Relaxed structures from a DFT study of the aqueous oxidation of the Si-Ge bond of SiH2(OH)-GeH3 (a cluster model of SiGe) by H2O2 with F⁻; 3 further explicit waters, its parts already together, multistep oxidation

They can include metastable forms and fragments. Learned potentials proposed many of the starting structures.

The reactants' complex (1 F, 1 Ge, 14 H, 6 O and 1 Si atoms, charge -1, singlet), relaxed in B3LYP-D4 in a continuum of water:
23
pbc="F F F"
O 0.249 0.76 1.407
Si 1.732 1.191 0.799
Ge 1.946 0.762 -1.547
O -2.104 1.777 0.576
O -1.866 1.787 -0.848
F -0.603 -1.588 0.982
O 1.72 -2.737 0.442
O -1.486 -0.826 -1.377
O -3.087 -0.733 1.632
H -0.062 -0.193 1.272
H 1.87 2.646 1.057
H 2.819 0.479 1.525
H 1.635 -0.711 -1.894
H 3.393 1.054 -2.005
H 0.998 1.648 -2.381
H -1.21 1.535 0.944
H -1.756 0.817 -1.07
H 0.841 -2.329 0.643
H 2.022 -2.271 -0.352
H -1.127 -1.172 -0.518
H -0.751 -0.904 -2.004
H -2.964 0.16 1.253
H -2.212 -1.152 1.465

The products' complex (1 F, 1 Ge, 14 H, 6 O and 1 Si atoms, charge -1, singlet), relaxed in B3LYP-D4 in a continuum of water:
23
pbc="F F F"
O 0.885 -1.499 0.935
Si 1.053 -0.032 1.649
Ge 2.145 1.986 -0.56
O 1.472 -1.415 -1.893
O 0.939 1.214 0.582
F -1.425 -2.237 0.302
O -1.291 -0.935 -2.008
O -1.656 1.464 -0.524
O -2.929 -0.316 1.197
H 1.484 -1.499 -0.919
H -0.018 0.176 2.651
H 2.399 -0.023 2.269
H 3.411 1.119 -0.519
H 1.454 1.989 -1.927
H 2.375 3.399 -0.007
H 0.527 -1.203 -2.069
H -0.75 1.468 -0.148
H -1.391 -1.495 -1.196
H -1.415 -0.026 -1.656
H -0.055 -1.818 0.694
H -2.171 0.925 0.122
H -2.369 -1.09 0.908
H -2.675 -0.15 2.117

An intermediate (1 F, 1 Ge, 14 H, 6 O and 1 Si atoms, charge -1, singlet), relaxed in B3LYP-D4 in a continuum of water:
23
pbc="F F F"
O -0.06 -1.317 -2.254
Si -0.815 -0.967 -0.677
Ge -0.624 1.427 -0.758
O 2.48 -0.535 -2.251
O 3.017 -1.34 -1.177
F -1.52 -0.685 1.115
O 2.624 0.279 0.949
O 0.619 -0.446 2.689
O -3.744 0.763 1.489
H -0.518 -0.943 -3.022
H 0.19 -1.804 0.014
H -2.153 -1.532 -0.994
H -2.014 2.114 -0.687
H 0.184 2.02 0.422
H 0.046 1.956 -2.053
H 1.524 -0.839 -2.297
H 2.864 -0.763 -0.377
H 1.896 0.012 1.566
H 2.328 1.129 0.588
H 0.462 0.266 3.327
H -0.217 -0.514 2.167
H -2.93 0.223 1.357
H -3.638 1.497 0.865

An intermediate (1 F, 1 Ge, 14 H, 6 O and 1 Si atoms, charge -1, singlet), relaxed in B3LYP-D4 in a continuum of water:
23
pbc="F F F"
O 1.555 2.565 0.852
Si 1.014 0.775 0.761
Ge -0.946 1.345 2.047
O 1.357 -1.86 0.142
O 0.425 -0.964 0.818
F 3.813 3.115 0.332
O -2.006 -1.96 0.278
O -2.064 -1.71 -2.416
O 0.666 -1.667 -2.487
H 2.814 2.875 0.553
H 0.983 0.809 -0.729
H 2.306 0.422 1.405
H -1.684 2.549 1.404
H -2.015 0.246 2.257
H -0.541 1.825 3.465
H 1.091 -1.781 -0.815
H -2.136 -1.819 -1.431
H -2.643 -1.418 0.767
H -1.119 -1.563 0.5
H 0.967 3.191 0.4
H -2.438 -2.522 -2.791
H 0.923 -0.78 -2.779
H -0.324 -1.673 -2.531

An intermediate (1 F, 1 Ge, 14 H, 6 O and 1 Si atoms, charge -1, singlet), relaxed in B3LYP-D4 in a continuum of water:
23
pbc="F F F"
O 0.499 0.905 -0.446
Si -1.019 -0.414 -1.115
Ge 0.657 -1.204 -2.628
O -2.751 -1.34 -2.891
O -2.342 -1.534 -1.508
F 0.931 1.076 3.142
O -1.012 -0.674 3.283
O -0.322 2.586 1.478
O 2.216 -0.19 1.306
H 1.206 0.457 0.099
H -1.706 0.854 -1.448
H -1.042 -0.909 0.284
H 1.039 -0.13 -3.672
H 1.957 -1.573 -1.877
H 0.207 -2.462 -3.409
H -2.38 -2.127 -3.33
H 0.176 2.067 2.179
H -1.195 -0.89 2.356
H -0.271 -0.011 3.24
H 0.147 1.606 0.171
H 0.094 3.461 1.458
H 1.789 0.302 2.071
H 3.123 0.144 1.255
